First-principles data

Q: What does r2SCAN give for Ir3Co4Rh (P4mm)?
A: The average volume per atom is 12.6 Å³/atom.